Calculated properties

Crystal & Space group & Case & expt. & Method & Remark & Result \\
\hline
NiAl3 & Pnma & - & Young's modulus = 143 GPa & DFT-r2SCAN & - & shear modulus 73 GPa; Young's modulus 184 GPa \\
Ir$_{2}$Nd$_{5}$ & C2/c & - & - & DFT-r2SCAN & 4f moments left out & net magnetic moment 0.00 μB/atom \\
SrAu2SiSe4 & I222 & - & - & r2SCAN+rVV10 & - & density 6.62 g/cm³; energy above competing phases 49 meV/atom; cohesive energy 3.92 eV/atom \\
Ta5Al3C & P63/mcm & interstitial Ne & - & DFT-r2SCAN & - & binding energy of one added Ne atom -6.98 eV; volume that one added Ne atom takes up 16.1 Å³; change of the cell's net moment with one Ne atom added 0.00 μB \\